ωB97X-D3(BJ) predicts that the gas-phase abstraction Rh(cod)Cp + CH3 → Rh(cyclo[CH2CH2CHCHCH2CHCHCH])Cp + CH4 (cod: 1,5-cyclooctadiene) has a Δ‡S at 298 K and 1 bar (doublet PES, referenced to separated reactants) of -132.8 J/(mol K) and a ΔZPVE from the separated reactants to the doublet TS of -3.2 kJ/mol.
DFT-HSE06 gives Ca2Cu (Pnma, orthorhombic) (r2SCAN-relaxed structure, b < a < c) (remark: without dispersion, so weakly bound layers or chains may lie too far apart) an areal ballistic conductance for transport normal to the (001) plane of 0.374 ×10¹⁵ S/m², an areal ballistic conductance for transport normal to the (100) plane of 0.395 ×10¹⁵ S/m², an areal ballistic conductance for transport normal to the (010) plane of 0.416 ×10¹⁵ S/m², an areal ballistic conductance for transport normal to the (110) plane of 0.425 ×10¹⁵ S/m², an areal ballistic conductance for transport normal to the (101) plane of 0.383 ×10¹⁵ S/m² and an areal ballistic conductance for transport normal to the (011) plane of 0.430 ×10¹⁵ S/m².
DFT-HSE06 predicts that H_i in beta-Si3N4 (P6_3/m, hexagonal) (charge 0, spin 1/2, about C3h symmetry, nucleus: N with 3 Si at 1.74 Å, 2.44 Å from the atom with the most spin, mean of 3 alike) (remark: this charge is never the stable one) has a PAW-sphere p spin population of the atom of 0.030 electrons.
harmonic transition-state theory on RPBE//rev-vdW-DF2 gives the reaction NH3* + O* → NH2* + OH* on Co(0001) a log10 of the site-normalized backward rate constant in s⁻¹ at unit coverages, 300 °C of 8.3.
r²SCAN with semicore states gives a Ga atom (bonded to 4 O at 1.83 to 1.87 Å) in amorphous In-Ga-Zn-O (In:Ga:Zn = 1:3:2) (non-defective cell, melt-quench realization 4) (remark: such values missed their lab check; a learned potential made the glass) a ⁷¹Ga quadrupolar coupling constant C_Q of -14.0 MHz.
DFT-PBEsol predicts that an NbOI2-type monolayer of NbOCl2 at the transition state of uniform polarization reversal (doped by two symmetric gates, carriers at 300 K, atoms held fixed) (remark: not checked against measurements) has an electronic free energy relative to its polar form with 10×10¹³ holes per cm² of 25.24 meV per 8-atom cell, an electronic free energy relative to its polar form with 3×10¹³ holes per cm² of 21.43 meV per 8-atom cell, an electronic free energy relative to its polar form with 1×10¹³ holes per cm² of 20.22 meV per 8-atom cell, an electronic free energy relative to its polar form with no carriers of 19.6 meV per 8-atom cell, an electronic free energy relative to its polar form with 1×10¹³ electrons per cm² of 16.39 meV per 8-atom cell and an electronic free energy relative to its polar form with 3×10¹³ electrons per cm² of 10.03 meV per 8-atom cell.
PBEsol on rescaled r²SCAN geometries gives a free-standing 0.74 nm thick (10-10) film of VSi2 (P6222) (11 atomic layers, both faces Si-terminated and cut 0.64 Å above the next Si layer) a DOS at EF of 0.537 states/(eV atom).
scalar-relativistic MP2 gives the isolated neutral K–Hf diatomic system (lowest state found, referenced to the free atoms) (remark: not checked against measurements; lacks spin-orbit coupling, which matters here) a pair interaction energy at an interatomic distance of 1.6 Å of 14.49 eV, a pair interaction energy at an interatomic distance of 1.8 Å of 7.207 eV, a pair interaction energy at an interatomic distance of 2 Å of 4.036 eV, a pair interaction energy at an interatomic distance of 2.2 Å of 2.288 eV, a pair interaction energy at an interatomic distance of 2.4 Å of 1.415 eV and a pair interaction energy at an interatomic distance of 2.6 Å of 0.983 eV.
DFT-r2SCAN gives Sr_Hf in HfZrO4 (Pc, monoclinic) (defect with net charge -2 in the polar orthorhombic polymorph, (001) planes occupied alternately by hafnium and zirconium) an average net Bader charge of 2 hafnium atoms at a distance of 3.6 Å from the defect centre of 2.65 e, a Q_Zr (Bader, single atom at r = 3.7 Å from the defect centre) of 2.65 e and a Q_Hf (Bader, single atom at r = 3.8 Å from the defect centre) of 2.62 e.
r²SCAN+rVV10 gives Mg and Sn co-doped wurtzite AlN (16.7% and 16.7% of cation sites, respectively) (zero external stress, random alloy modelled by one Al32Mg8Sn8N48 SQS) an average Bader charge of Al of 2.49 e, an average Bader charge of Mg of 1.69 e, an average Bader charge of Sn of 2.02 e and an average Bader charge of N of -2.28 e.
HSE06 + Boltzmann transport with a constant relaxation time gives Ru2Si (Pnma) (r2SCAN structure, axes b < a < c) (remark: the same calculation in r2SCAN missed its lab check on Hall coefficients for a constant mean free path; a component's sign depends on the scattering that is assumed) an ordinary RH (B ∥ a, B → 0, 295 K) of 3.15 ×10⁻¹⁰ m³/C, an ordinary RH (B ∥ b, B → 0, 295 K) of 1.33 ×10⁻¹⁰ m³/C, an ordinary part of the weak-field Hall coefficient at 295 K for H//c (RH < 0 if electron-like) of 0.426 ×10⁻¹⁰ m³/C and a low-field ordinary Hall constant at 295 K, averaged over field directions (positive if hole-like) of 1.64 ×10⁻¹⁰ m³/C.
optB88-vdW//rev-vdW-DF2 predicts that the reaction COH* → OH* + C* on Si-terminated NbSi2(10-12) (remark: the same calculation in rev-vdW-DF2 missed its lab check) has an intrinsic activation energy of the surface step, from the adsorbed reactant of 0.57 eV.